First-principles data

Si on Hf's site in monoclinic HfO2 (P21/c) (net spin 1 μB at charge +1 and 0 μB at charge 0) was studied in DD-r2SCAN (remark: from an extrapolated curve; such values missed their lab check), where its reorganisation energy λ for q = +1, starting at the q = 0 equilibrium geometry equals 1.26 eV and its Huang–Rhys factor in charge state +1, starting from the geometry of charge state 0 equals 39. B on Si's site next to interstitial H in β-Si3N4 (P63/m) (net spin 0 μB at charge 0 and 1 μB at charge -1, in a metastable form at charge 0) was studied in DD-r2SCAN (remark: a lower electronic state was found; one charge is never the lowest (negative U); such values missed their lab check), where its reorganisation energy λ for q = 0, starting at the q = -1 equilibrium geometry equals 4.93 eV. S on O's site next to a vacancy of O in alpha-quartz SiO2 (P3221) (net spin 0 μB at charge 0 and 1 μB at charge -1) was studied in HISS (remark: the same atoms are lower as another defect; from an extrapolated curve; such values missed their lab check), where its reorganisation energy λ for q = -1, starting at the q = 0 equilibrium geometry equals 1.59 eV and its Huang–Rhys factor in charge state -1, starting from the geometry of charge state 0 equals 51. Interstitial H next to interstitial H in 4H-SiC (P63mc) (net spin 1 μB at charge -1 and 0 μB at charge -2) was studied in DFT-HSE06 (remark: one charge is never the lowest (negative U); the pair isn't bound at some charges; such values missed their lab check), where its reorganisation energy λ for q = -1, starting at the q = -2 equilibrium geometry equals 0.60 eV, its Huang–Rhys factor in charge state -1, starting from the geometry of charge state -2 equals 8.7, its effective mode energy in charge state -1, one-dimensional -1/-2 configuration coordinate equals 64 meV, its reorganisation energy λ for q = -2, starting at the q = -1 equilibrium geometry equals 0.77 eV, its Huang–Rhys factor in charge state -2, starting from the geometry of charge state -1 equals 9.9 and its effective mode energy in charge state -2, one-dimensional -1/-2 configuration coordinate equals 74 meV.